Computed values

| formula | symmetry | case | functional | calculated band gap Eg [eV] | measured |
|---|---|---|---|---|---|
| Zr₂HfS₃Se₃ | R3 | uniaxial [11-20] strain of -1.5%, laterally clamped | DFT (r2SCAN) | 0.8 | - |
| SnVTa₂Se₈ | P3m1 | uniaxial strain ∥ [11-20]: -2% | hybrid DFT (HSE06) | 0.0 | - |
| Hg₃STe₂ | C2 | C2 configuration, 48% heteroatomic pairs | hybrid DFT (HSE06) | 1.8 | - |
| PdNiBaP₄ | I-4m2 | uniaxial strain ∥ [100]: -1% | HSEsol | 0.0 | - |
| PbAg₂CaSSe₃ | P1 | 2 GPa | hybrid DFT (HSE06) | 0.0 | - |
| Al₂Pb₂O₅ | Immm | - | DD-r²SCANH | 4.0 | - |
| Mg5PdIn2 | I4/mmm | +0.5% biaxial strain in the (001) plane | mBEEF | 0.0 | - |
| CrMo₈ | I4/mmm | under biaxial strain of +1% in the (001) plane | HSE12s | 0.0 | - |
| AuAgRh₂Ba₄N₂ | I4/mmm | - | r²SCAN+SOC | 0.0 | - |
| NiCoS₃ | R-3 | - | LAK | 0.0 | - |
| NiAuCuIn | P42/mmc | - | hybrid DFT (HSE06) | 0.0 | - |
| ZnRu₃Ta₈ | P4/mmm | 8 GPa | hybrid DFT (HSE06) | 0.0 | - |
| Pb₂ZnCa₄ | R-3m | in the Ca₄HgPb₂ lattice | DFT (r2SCAN) | 0.0 | - |
| AsBi | C2/m | - | N12-SX | 0.0 | - |
| Xe | Fm-3m | at 4 GPa | GW (G0W0@HSE06) | 9.3 | Xe (solid, Fm-3m) at ambient pressure: band gap = 9.32 eV (4.2 K, exciton absorption series limit) |
| PtPdHf₁₀ | C2/m | - | TM | 0.0 | - |
| GaCoRuTa | F-43m | under biaxial strain of +1% in the (111) plane | LDA (VWN) | 0.0 | - |
| Cu₂Ni₃Ag | P-3m1 | - | hybrid DFT (HSE06) | 0.0 | - |
| wollastonite-type CaGeO₃ | - | biaxially strained by +2.4% in the (001) plane, cell otherwise fixed | hybrid DFT (HSE06) | 5.2 | - |
| BAlN₂ | Pca2₁ | under biaxial strain of +1.5% in the (001) plane | TPSS | 4.3 | - |
| Sc₂Te₂S | R-3m | - | HSE06+D3 | 0.6 | - |
| Pd₇W | Fm-3m | - | OFR2 | 0.0 | - |
| Pd₄ZrHf₃Ge₄ | Cm | - | DFT (r2SCAN) | 0.0 | - |
| Ni₂PtIrW₂ | P4mm | in the W₂CoPtNi₂ lattice | WC | 0.0 | - |